Compound	Case	Functional	Remark	Result
Si-Si cleavage by HF2⁻(aq) in silicon modeled as the SiH3-SiH3 cluster	no additional explicit waters, 1 M etchant, associative pathway	LC-ωPBE-D3(BJ)/SMD//B3LYP-D4	this method missed its lab check; with so few waters the separated reactants lie too high, so the etchant seems too reactive	ΔGRC relative to isolated reactants (T = 25 °C) 28.0 kJ/mol; ΔG_TS1 relative to the sum of the isolated reactants (Si–F bond making, T = 25 °C) 80.2 kJ/mol; Gibbs energy of the addition intermediate at 25 °C measured from the isolated reactants 59.8 kJ/mol; ΔG(TS2) vs. separated reactants (Si-Si breaks, H transfer, 25 °C) 88.3 kJ/mol; ΔG of the product complex vs. separated reactants (25 °C) -73.4 kJ/mol
amorphous GaZnO_x (Ga/Zn = 1/1)	Ga atom (bonded to 5 O; 3.29 Å from the defect) at an O vacancy (charge +2; the missing O was bonded to 4 Zn; nearest metals Zn at 1.8 Å, Zn at 2.1 Å, Zn at 2.4 Å, Zn at 2.5 Å and Ga at 3.0 Å)	HSE06 on r2SCAN geometries	such values missed their lab check; a learned potential made the glass	quadrupole interaction constant C_Q of the ⁷¹Ga nucleus 6.5 MHz
reaction Rh(acac)(cod)(g) + BH3(g) → Rh(s) + BH2OC(CH3)(CHC(CH3)(O))(g) + 19/20 CHCCHCHCCH(g) + 23/10 CH4(g)	acac: acetylacetonate, cod: 1,5-cyclooctadiene	CCSD(T) with measured sublimation enthalpies	-	ΔH(298 K) of reaction 0.63 eV
θ-aluminum oxide	V_Al–N_O center, charge -2, spin 1, on the Al site with 4 O at a mean 1.77 Å and the O site with 3 Al at a mean 1.83 Å, about Cs symmetry, nucleus: N with 2 Al at 1.93 Å, part of the defect and with the most spin	DD-PBE0 on HSE06 geometries	-	isotropic hyperfine parameter A_iso of ¹⁴N 28.6 MHz; ¹⁴N dipolar HFCC A_dip (A∥ = A_iso + 2A_dip) -21.4 MHz; ¹⁴N nuclear quadrupole coupling constant -6.43 MHz; ∫(ρ↑ − ρ↓) dV over the atom's Voronoi cell 1.774 electrons